First-principles data

When the reaction H2* → 2 H* on Si-terminated Mo5Si3(110) is calculated with harmonic transition-state theory on r2SCAN+rVV10//rev-vdW-DF2 (remark: the same calculation in rev-vdW-DF2 missed its lab check on barriers; the path may rise further; probably too high; only an estimate, as no saddle converged), the log10 k_fwd (s⁻¹) at 200 °C is 11.1, the log10 k_fwd (s⁻¹) at 300 °C is 11.3, the log10 k_fwd (s⁻¹) at 400 °C is 11.4, the lg(k_rev/s⁻¹) at 300 °C, site-normalised, unit coverages is 4.7 and the reactive sticking coefficient at 300 °C (log10) is -0.4. We ran rev-vdW-DF2 on the reaction Cu(hfac)(vtms)* → Cu(vtms)* + hfac* on Al/Cu-terminated η2-CuAl(001) (axes b < c < a) (hfac: hexafluoroacetylacetonate, vtms: vinyltrimethylsilane, SiC5H12) (remark: it probably has a faster way to split) and found that its stretched Cu-O bond length in the TS geometry (bond breaking) is 3.20 Å, its ν‡ (magnitude of the imaginary frequency, fixed slab) is 32 1/cm, its Q_ads^TS (Bader, net) is -2.34 e and its change in forward activation energy on including zero-point energy is -0.01 eV. When the aqueous SiF3-NHCH3 + OH⁻ reaction (Si–N cleavage, SiCN cluster model) (3 further explicit waters, etchant at 1 mol/L, associative path) is calculated with ωB97M-V/SMD//B3LYP-D4 (remark: this method missed its lab check; the change with temperature is unreliable; ωB97M-V's Si-N barriers are far below those from measured etch rates), the ΔG‡(80 °C, largest rise from reactants or any earlier minimum) is 47.5 kJ/mol and the log10 k (Eyring, per bond, k in s⁻¹, 80 °C, 1 M etchant) is 5.8. When the reaction Al(CH3)2Cl* → Al(CH3)Cl* + CH3* on Al/Ni-terminated NiAl(110) precovered with 3.0 (EtCp) per nm² (1.64 nm² cell) is calculated with rev-vdW-DF2, the stretched Al-C bond length in the TS geometry (bond breaking) is 2.80 Å, the ν‡ (magnitude of the imaginary frequency, fixed slab) is 76 1/cm, the Q_ads^TS (Bader, net) is -0.17 e and the change in forward activation energy on including zero-point energy is -0.03 eV. We ran RPBE on r2SCAN geometries on a recoil event initiated on the indium sublattice of ordered In0.5Ga0.5As (CuAu-ordered zinc blende structure, bonded to 4 As, 144-atom cell at 0 K, kicked along [0.59 -0.24 1], 47° from pointing at a bonded neighbour, on a line that passes 1.1 Å from the As atom 4.7 Å ahead, one trajectory after a recoil of 13.1 eV) (remark: not checked against measurements) and found that its trajectory maximum of E_pot − E_pot(perfect crystal) is 9.42 eV. We ran r2SCAN molecular dynamics on one impact of a neutral 15 eV Ar atom on 1L-WS2 (incident along the normal, aimed at a point 0.1 Å from the highest atom, which is S, on a line that passes 0.10 Å from S at the top and 1.73 Å from W 1.6 Å below the top, slab at 0 K) (remark: one trajectory, not a mean) and found that its total kinetic energy of the atoms remaining at the end of the 406 fs trajectory is 5.42 eV, its final potential energy gain after 406 fs is 3.90 eV and its dissipated energy E_diss from damping that mimics the surrounding solid (end of run, 406 fs) is 1.09 eV. We ran harmonic transition-state theory on r2SCAN+rVV10//rev-vdW-DF2 on the reaction AlH3(N(CH3)3)* → AlH2(N(CH3)3)* + H* on Mo(110) precovered with 2.3 (Cp) per nm² (1.75 nm² cell) (remark: the same calculation in rev-vdW-DF2 missed its lab check on clean surfaces' barriers; it may split as it lands; may be too fast, as any rise to the separated fragments isn't counted) and found that its log10 k_fwd (s⁻¹) at 200 °C is 12.5, its log10 k_fwd (s⁻¹) at 300 °C is 12.7 and its log10 k_fwd (s⁻¹) at 400 °C is 12.8. We ran ωB97M-V/SMD//B3LYP-D4 on the H2O2-induced oxidation in water of the In–P linkage in an In(OH)2(H2O)–PH2 cluster representing InP (1 further explicit water, etchant at 1 mol/L, multistep oxidation) (remark: this method missed its lab check; probably too high, as this functional overestimates saddles with a long O-O bond; includes the metal's uptake of water; the metal may hold too few waters) and found that its electronic energy of the first transition state relative to the separated reactants (P-O forms, O-O breaks and H transfer) is 84.5 kJ/mol. We ran PBEsol on r2SCAN+rVV10 geometries on a freestanding (001)-oriented monoclinic Hf0.5Zr0.5O2 (P21/c) thin film with a thickness of 2 cation layers (Hf and Zr in alternate planes, with 2 × (O replaced by 2 F) on each face per 27 Å² cell) (remark: not checked against measurements; the bare film is only metastable) and found that its reaction energy ΔEr of the pristine film with HF, releasing H2O, per O replaced by 2 F (negative if favourable) is -2.271 eV. We ran DD-RSH-CAM on the P_i defect in ordered Ga0.5Al0.5Sb (P-4m2) (an ordered alloy) (remark: a lower state may be missing; this method missed its lab check) and found that its highest stable charge q is 1 e and its minimum stable charge q_min is -1 e. We ran r2SCAN on a Zn atom (bonded to 4 O; 3.18 Å from the defect) at an O vacancy (charge 0; the missing O was bonded to 2 Ga and 1 Zn; nearest metals Zn at 1.5 Å, Ga at 1.9 Å, Ga at 2.4 Å, Zn at 3.2 Å and Zn at 3.4 Å) in amorphous Ga-Zn oxide (Ga:Zn = 1:2) (remark: not checked against measurements; a learned potential made the glass; with the core hole its sign may differ) and found that its ΔEB(Zn 1s, initial state) with respect to the pristine-film Zn average is 0.10 eV and its Zn 1s binding energy shift in the initial-state approximation, relative to the same atom without the defect is 0.23 eV. When scission of surface-bound Co(CH2CCH2)(CO)3 into surface-bound Co(CH2CCH2)(CO)2 and CO on Co(0001) is calculated with harmonic transition-state theory on RPBE//rev-vdW-DF2 (remark: a ligand is bound by another atom than usual), the log10 k_fwd (s⁻¹) at 200 °C is 13.0, the log10 k_fwd (s⁻¹) at 300 °C is 13.0 and the log10 k_fwd (s⁻¹) at 400 °C is 13.1. When the As_P–V_P pair in Ga1 P1 (in the lowest form on its migration path) is calculated with r2SCAN (remark: a rival form or path lies close; not checked against measurements), the charge-state -1 relaxation volume, Fermi level pinned to the valence band edge is -16.0 Å3 and the defect relaxation volume in charge state -1 at EF = E_CBM is -13.0 Å3. We ran DD-r2SCAN on the Au_Al defect in α-Al2O3 (net spin 2 μB at charge 0 and 1 μB at charge -1) (remark: such values missed their lab check) and found that its vertical optical emission energy, conduction band to defect, charge 0 before capture is 3.96 eV, its vertical photoionization energy for electron emission from charge state -1 is 6.96 eV, its vertical photoluminescence energy for hole capture at charge -1 is 3.19 eV and its E_opt (vertical), hole photoionization to the valence band from charge 0 is 6.19 eV. We ran r2SCAN on HSE06 geometries on As on Ga's site next to Te on As's site in zinc-blende GaAs (F-43m) (charge 0, spin 1/2, about C3v symmetry, nucleus: Ga with 4 As at 2.45 to 2.46 Å, 8.11 Å from the atom with the most spin, mean of 6 alike) (remark: the isotropic part lacks core polarization; in a test radical the isotropic part was over 25% off the all-electron value) and found that its ⁶⁹Ga isotropic hyperfine coupling is 57.4 MHz and its Ga-69 dipolar hyperfine constant A_dip (A∥ = A_iso + 2A_dip) is 1.08 MHz. We ran PBEsol on r2SCAN geometries on Ge_i in amorphous Ta2O5 (mean over cells' lowest sites) (remark: not checked against measurements; a learned potential made the glass; a charge between them is left out, as it didn't stay on the guest) and found that its (4+/2+) defect level above the top of the valence band is 1.79 eV. When an H atom (of a hydroxyl; nearest O at 0.989 and 1.70 Å; its O has Ga at 1.96 Å (which has 5 O), Ga at 2.09 Å (5 O), In at 2.19 Å (6 O)) at interstitial H (charge +1; as a hydroxyl; nearest metals Ga at 2.6 Å, Ga at 2.6 Å, In at 2.7 Å, Zn at 2.8 Å and Ga at 2.8 Å) in amorphous In-Ga-Zn oxide (In:Ga:Zn = 2:3:1) is calculated with r2SCAN (remark: such values missed their lab check, which had only other elements; a learned potential made the glass; includes a lasting rearrangement of the glass), the quadrupolar coupling C_Q(²H) is 0.217 MHz and the asymmetry ηQ of the quadrupole coupling tensor is 0.03. We ran r2SCAN on Ge (Fd-3m) with S on 0.781% of the Ge sites (3.4×10²⁰ cm⁻³) (periodic array of neutral dopants, at the undoped r2SCAN lattice, no spin-orbit coupling, conduction band edge taken at L) (remark: not checked against measurements; the band edge that is followed isn't the host's outermost in this method) and found that its theoretical host Eg without dopants is 0.448 eV. When the gas-phase protolysis W(OH)3Cl2 + H2O → W(OH)4Cl + HCl is calculated with ωB97M-V//ωB97X-D3(BJ) (remark: this method missed its lab check on activation energies; a structure keeps a stray imaginary mode; strong spin-orbit coupling is left out), the ΔH‡ (298 K, doublet path, vs. separated reactants) is 10.2 kJ/mol. When polar orthorhombic (Pca21) Hf0.5Zr0.5O2 with Sr on 3.12% of the cation sites and compensating vacancies on 1.56% of the O sites ((111) film at 0% biaxial strain, one quasi-random Zr16Hf15SrO63 cell, uniform polarization reversal with the polar and spacer layers swapping roles) is calculated with LDA (remark: the same calculation in r2SCAN+rVV10 missed its lab check; real films switch at far lower fields), the forward intrinsic coercive field (maximum-slope estimate from the switching path) is 10.5 MV/cm and the theoretical intrinsic coercivity from the steepest slope of the polarization-reversal path, backward is 9.5 MV/cm. We ran optB88-vdW//rev-vdW-DF2 on Pt(CH3)3Cp adsorbed on Si-terminated PtSi(011) (axes b < a < c) precovered with 3.8 CH3 per nm² (1.58 nm² cell) (remark: the same calculation in rev-vdW-DF2 missed its lab check on clean surfaces; it binds differently on the clean surface) and found that its weakening of adsorption relative to the clean surface (positive if weaker) is -0.87 eV. When an In vacancy near the pseudomorphic In0.5Ga0.5As/InP(001) interface (8.1 Å into the In0.5Ga0.5As from interface 1, at a site bonded to 4 As) is calculated with TASK (remark: one site in one model; the defect moves or rebonds away from this site; the same calculation in HSE06 missed its lab check), the defect effective U parameter centered on charge state -1 is 0.48 eV. We ran CCSD(T)//ωB97X-D3(BJ) on the gas-phase dissociation Y(NMe2)2(OH) → Y(NMe2)(OH) + NMe2 (remark: not checked against measurements) and found that its BDE(0 K) is 3.57 eV. When the C_O–Ta_Zr pair in baddeleyite (ZrO2) (charge 0, spin 1/2, on the O site with 4 Zr at a mean 2.21 Å, about C1 symmetry, nucleus: Zr with 6 O at 2.04 to 2.31 Å and 1 C at 2.25 Å, 2.25 Å from the atom with the most spin) is calculated with HSE06 (remark: hardly checked against measurements for such a metal; this charge is never the stable one; the isotropic part lacks core polarization), the ⁹¹Zr anisotropic hyperfine coupling constant b (A∥ = a + 2b) is -6.06 MHz.